Calculated properties

| Compound | Case | Theory | Remark | Transition level above valence band of amorphous In2O3 (+3/+1) [eV] |
|---|---|---|---|---|
| oxygen-vacancy–hydrogen complex near the interface of an amorphous HfO2 film on amorphous In2O3 | distance from interface 1 into the amorphous In2O3: 1.3 Å | TASK | one site in one model; one charge is only metastable; the glass itself may hold the carrier; the passivant doesn't stay bonded at the defect; its depth differs with its charge; the same calculation in HSE06 missed its lab check | 2.15 |